Calculated properties

When the reaction O-H* + Ru(C6H6)(chd) → O-Ru(C6H6)(chd·H)* (Ru(C6H6)(chd) = (benzene)(1,3-cyclohexadiene)ruthenium) at a full inhibitor layer of acetic acid (bound by AcOH + OH* → C2H3O2* + H2O; 3.4 per nm²) on a-SiO<sub>2</sub> with a surface OH coverage of 4.1 per nm² (at a gas pressure of 10 Pa, in a 1.45 nm² simulation cell) is calculated with transition-state theory on optB88-vdW//r2SCAN+rVV10 (remark: not checked against measurements; a spectator ligand has slipped on or left its metal; one patch of a glass that a learned potential made; the slab has a lower form; with estimated vibrations), the Arrhenius activation energy of the reaction from the adsorbed state (250 °C) is 2.38 eV, the log10 of the rate constant of the reaction from the adsorbed state in s⁻¹ (250 °C) is -10.4, the log10 of the reverse rate constant in s⁻¹ (250 °C) is 2.7 and the log10 of the forward rate per site in s⁻¹, ignoring the reverse reaction (250 °C) is -16.0.